Calculated properties

Crystal & Space group & System & Method & Remark & Electron effective mass [electron masses] \\
\hline
monoclinic BaSI & C2/m & - & r2SCAN & doubtful & 0.75 \\
triclinic KRbSe₂O₈F₂ & P1 & - & PBEsol & doubtful & 2.69 \\
rhombohedral SnZrO₃ (tin zirconium oxide) & R-3 & - & HSE06 & doubtful & 0.89 \\
VPO5 & P4/nmm & sheet, 1 layer & HISS & - & 2.08 \\
rhombohedral Ba₃SiGe₂O₉ & R-3m & - & r2SCAN & - & 0.34 \\
AuGaS2 & Ibam & - & rev-vdW-DF2 & - & 0.23 \\
rhombohedral KNaHg₂Br₆ (potassium sodium mercury bromide) & R-3 & - & PBEsol & - & 0.47 \\
monoclinic Ba₂Ga₂O₅ (barium gallium oxide) & C2/m & - & WC & - & 0.33 \\
orthorhombic Hf₂SnSiO₈ & Imm2 & - & HSE06 & - & 0.42 \\
tetragonal B₂CS & I-42d & - & HSE06 & - & 0.35 \\
tetragonal Ba₂AgSbO₆ & I4/m & - & MS0 & - & 2.97 \\
orthorhombic Sr₄TaNb₃O₁₄ (strontium tantalum niobium oxide) & Amm2 & - & r2SCAN & - & 0.71 \\
orthorhombic AgBC₄P₂N₂ & Cmm2 & - & TPSS & - & 2.68 \\
monoclinic Cd₃Mg₃Se₅Te & Cm & - & PBEsol & - & 0.11 \\
monoclinic LiAg₃Cu₂P₂S₈ & C2 & - & PBEsol & - & 0.23 \\
triclinic W₂OsTe₄ (tungsten osmium telluride) & P-1 & - & HSE06 & - & 0.73 \\
Ba3CaO4 & Pm-3m & - & rSCAN & - & 0.53 \\
tetragonal CsK₂AsO₄ & I-42m & - & r²SCAN+D3(BJ) & - & 0.44 \\
monoclinic ScTaO₄ (scandium tantalum oxide) & P2₁ & - & PBEsol & - & 1.94 \\
monoclinic Mg₂TaN₃ (magnesium tantalum nitride) & C2/c & - & HSEsol & - & 0.57 \\
rhombohedral Ba₂SrSi₃O₉ & R-3m & - & revTPSS & - & 0.41 \\
tetragonal AgHg₂BSe₄ & I-4 & - & EV93 & doubtful: the gap is so narrow that the bands may be inverted & 0.04 \\
monoclinic Sn₂SiSeS₃ & Cm & - & TASK & - & 0.63 \\
tetragonal Ta₂NbSe₁₂I & P-42₁c & - & PBEsol & - & 0.85 \\